- the reaction MoOBr* → MoO* + Br* on Mo(111): harmonic transition-state theory on RPBE//rev-vdW-DF2 200 °C forward rate constant, log10(k/s⁻¹) 8.6, 300 °C forward rate constant, log10(k/s⁻¹) 9.4, 400 °C forward rate constant, log10(k/s⁻¹) 9.9, log10(k_rev/s⁻¹) at 300 °C, per site at unit coverages 7.6
- the reaction RuO2* → RuO* + O* on Ru(10-11): harmonic transition-state theory on RPBE//rev-vdW-DF2 200 °C forward rate constant, log10(k/s⁻¹) 9.3, 300 °C forward rate constant, log10(k/s⁻¹) 10.0, 400 °C forward rate constant, log10(k/s⁻¹) 10.6, log10(k_rev/s⁻¹) at 300 °C, per site at unit coverages 8.4, log10 γ at 300 °C, γ = reaction probability per gas-surface collision 0.0
- N-N bond scission in adsorbed N₂ to give 2 N* on Rh(111) precovered by 11.9 F nm⁻², 1.01 nm² of surface per periodic cell: harmonic transition-state theory on RPBE//rev-vdW-DF2 (remark: the layer rearranges into a higher form than its reference, and a lower one may exist; the reactant is unbound in this method, so this means little) 200 °C forward rate constant, log10(k/s⁻¹) -42.8, 300 °C forward rate constant, log10(k/s⁻¹) -33.3, 400 °C forward rate constant, log10(k/s⁻¹) -26.6
- the reaction Ir(EtCp)(cod)* → Ir(cyclo[CCH2CH2CHCHCH2CH2CH])(EtCp)* + H* on Ir(111) precovered with 0.6 (EtCp) per nm², 1.61 nm² cell, cod: 1,5-cyclooctadiene: harmonic transition-state theory on optB88-vdW//rev-vdW-DF2 (remark: the same calculation in rev-vdW-DF2 missed its lab check on clean surfaces' barriers; may be too fast, as any rise to the separated fragments isn't counted) 200 °C forward rate constant, log10(k/s⁻¹) 7.1, 300 °C forward rate constant, log10(k/s⁻¹) 8.1, 400 °C forward rate constant, log10(k/s⁻¹) 8.8
- dissociation of adsorbed MoO₂Cl into adsorbed MoO₂ and Cl on Mo/Si-terminated tetragonal MoSi₂(110): harmonic transition-state theory on optB88-vdW//rev-vdW-DF2 (remark: the same calculation in rev-vdW-DF2 missed its lab check on barriers; the barrier may be too low, as DFT didn't follow the whole path; the saddle is mainly another motion than the bond's breaking) 200 °C forward rate constant, log10(k/s⁻¹) 4.6, 300 °C forward rate constant, log10(k/s⁻¹) 6.0, 400 °C forward rate constant, log10(k/s⁻¹) 7.0, log10(k_rev/s⁻¹) at 300 °C, per site at unit coverages 5.6